First-principles data

Calculations on MnO6Ru2 [P-31m] with HSE06 yield a formation energy of -1.18 eV per atom.
With r²SCAN, we obtain for AlAu [C2/m] a formation energy of -0.35 eV per atom. Measurements on AlAu (β) find a formation enthalpy of -77.4 kJ/mol.
Calculations on Bi3NbO5 [Pmn21] with r²SCAN+rVV10 yield a formation energy of -1.75 eV per atom.
With r²SCAN, we obtain for CoN4Sc2V [P1] a formation energy of -1.19 eV per atom.
With r²SCAN+rVV10, we obtain for CoNiTe3 [P-31m] a formation energy of -0.18 eV per atom.
With r²SCAN+rVV10, we obtain for AuCaSb [P63/mmc] a formation energy of -0.90 eV per atom.
Calculations on S6TaTi [P-1] with r²SCAN yield a formation energy of -1.01 eV per atom.
With r²SCAN+rVV10, we obtain for H2IRbSe [Pmma] a formation energy of -0.66 eV per atom.